Computed values

## TiN(111), with a full layer of NH in the places of the next N, reaction Ru(tmm)(CO)3 → Ru(tmm)(CO)2* + CO (Ru(tmm)(CO)3 = tricarbonyl(trimethylenemethane)ruthenium), 0.93 nm² cell, gas at 10 Pa
transition-state theory on rev-vdW-DF2//r2SCAN+rVV10 results
remark: this method missed its lab check on sticking probabilities
Arrhenius parameter Ea for the rate constant from the adsorbed state at 250 °C: 1.64 eV
log10(k/s⁻¹) from the adsorbed state at 250 °C: -1.6
base-10 logarithm of the reactive sticking coefficient, 250 °C: -15.6

## (110)-oriented W with a (2×1) superstructure of O in threefold hollows (one O per two surface W atoms), reaction [C4H9S]* + MoCl5 → Cl* + [C4H9S]MoCl4* at a full inhibitor layer of butanethiol (bound by BuSH → C4H9S* + ½ H2; 5.3 per nm²), less one molecule per cell,, surface cell area 1.70 nm², p = 10 Pa
transition-state theory on rev-vdW-DF2//r2SCAN+rVV10 results
remark: not checked against measurements; each molecule is taken to wait as the bound ion; from a constrained structure, not a true saddle; the adsorbed precursor is ionized, so this holds only at about one per cell; the product can fall back, so it assumes a further step that takes 1 s; the reference layer relaxed to a lower form; the top may be a constrained point on the way into the layer; with estimated vibrations
lg(r_net / s⁻¹) per site, competing pathways excluded, T = 250 °C: -4.6
lg(r_net / s⁻¹) per site, competing pathways excluded, T = 400 °C: -6.6
lg(r_net / s⁻¹) per site, competing pathways excluded, T = 550 °C: -7.9